First-principles data

scandium gold silicide (ScAuSi) (P-6m2, no. 187), (11-20) slab, film 6.3 angstroms in thickness
functional: PBEsol
surface energy: 1.65 J/m²

hafnium nitride (HfN) (P63/mmc, no. 194), (10-10) slab, film 10.8 angstroms in thickness
functional: PBE
remark: doubtful: it includes the strain energy of another functional's geometry
surface energy: 2.22 J/m²

β-KBiS2, (11-20) slab, film 6.2 angstroms in thickness
functional: PBE
surface energy: 0.50 J/m²

aluminum vanadium carbide (AlVC2) (P63mc, no. 186), (11-20) slab, film 4.9 angstroms in thickness
functional: PET-OMat-S (machine-learned potential)
surface energy: 1.96 J/m²

beta-Sn (I41/amd), (100) surface, 8.9 Å film
functional: CHGNet 0.3.0 (machine-learned potential)
surface energy: 0.16 J/m²
lab value: Sn (I41/amd): mean surface energy 0.68 J/m² (polycrystal)

CuZr2 (I4/mmm), (110) surface, 6.8 Å film
functional: PBEsol
surface energy: 1.91 J/m²

delta2-MoN, (10-10) slab, film 10.0 angstroms in thickness
functional: MACE-MPA-0 (machine-learned potential)
surface energy: 0.83 J/m²

Pb2SSe (R-3m, no. 166), (11-20) slab, film 6.5 angstroms in thickness
functional: PBE
surface energy: 0.52 J/m²

δ-TiN, (110) slab, film 10.5 angstroms in thickness
functional: PBE
surface energy: 2.64 J/m²

CsCl-type NiAl, (110) slab, film 6.1 angstroms in thickness
functional: MACE-MPA-0 (machine-learned potential)
surface energy: 1.54 J/m²

PdNiGeSi (Pmn21), (010) surface, 17.2 Å film
functional: MACE-MPA-0 (machine-learned potential)
surface energy: 1.23 J/m²

zirconium titanium carbide (ZrTi2C) (P63/mmc, no. 194), (11-20) slab, film 7.6 angstroms in thickness
functional: PW91
remark: doubtful: it includes the strain energy of another functional's geometry
surface energy: 2.35 J/m²